Simulation summary

We ran r²SCAN on TlInSiF6 (P3m1) and found that its DOS effective mass md* of the conduction band is 1.8 m₀, its NC (300 K) is 6e+19 cm^-3, its splitting between the lowest and second-lowest conduction bands is 0.30 eV, its hole effective mass mh* is 3.7 m₀, its mdh* is 11 m₀ and its effective valence band density of states (300 K) is 9.4e+20 cm^-3.
When Ag2Pd(SO4)2 (P-1) is calculated with r²SCAN, the DOS effective mass md* of the conduction band is 10 m₀, the NC (300 K) is 8.1e+20 cm^-3, the splitting between the lowest and second-lowest conduction bands is 2.04 eV, the hole effective mass mh* is 4.4 m₀, the mdh* is 7.5 m₀ and the effective valence band density of states (300 K) is 5.1e+20 cm^-3.